ordered Hg0.5Mg0.5Te (R3m, rhombohedral) by PBEsol → Voigt–Reuss–Hill shear modulus 12.58 GPa, VRH Young's modulus 34.04 GPa, elastic stiffness constant C11 61.13 GPa, elastic stiffness constant C12 31.43 GPa, elastic stiffness constant C13 26.02 GPa
Ge3Sn (Fm-3m) by PBEsol → mass density 6.876 g/cm^3, mean NN distance 2.978 Å, lattice parameter a 6.876 Å, mean distance between the germanium site and the 8 closest atoms 2.978 Å
Li2VNbO6 (R-3, rhombohedral), fixed Li2TaNbO6 cell by r2SCAN → calculated min. direct gap 1.581 eV
Zr2Pd3AlCl2 (I-4m2, tetragonal), 2 GPa by PBE+D3(BJ) → average volume per atom 19.2 Å3/atom